First-principles data

rev-vdW-DF2 run on Al(C2H5)Cl2* → Al(C2H5)Cl* + Cl* on the Al-terminated Al3Ti(110) surface finished: Al-Cl separation at the saddle point for the dissociating bond = 3.23 Å, ν_imag of the transition state (magnitude, slab frozen) = 64 cm⁻¹, net Bader charge of the adsorbate at the transition state = -1.32 e, ZPE correction to the forward barrier = -0.01 eV
rev-vdW-DF2 run on the reaction Al(EtCp)Cl* → Al(EtCp)* + Cl* on Al-terminated RuAl(100) finished: Al-Cl separation at the saddle point for the dissociating bond = 3.51 Å, ν_imag of the transition state (magnitude, slab frozen) = 30 cm⁻¹, net Bader charge of the adsorbate at the transition state = 0.03 e, ZPE correction to the forward barrier = 0.02 eV
rev-vdW-DF2 run on the reaction AlClF* → AlF* + Cl* on Al-terminated Al3Ta(110) finished: Al-Cl separation at the saddle point for the dissociating bond = 3.64 Å, ν_imag of the transition state (magnitude, slab frozen) = 48 cm⁻¹, net Bader charge of the adsorbate at the transition state = -1.15 e, ZPE correction to the forward barrier = -0.02 eV
rev-vdW-DF2 run on decomposition Al(CH3)2Cl* → Al(CH3)2* + Cl* over Al-terminated γ-TiAl(110) finished: Al-Cl separation at the saddle point for the dissociating bond = 3.15 Å, ν_imag of the transition state (magnitude, slab frozen) = 56 cm⁻¹, net Bader charge of the adsorbate at the transition state = -1.33 e, ZPE correction to the forward barrier = -0.01 eV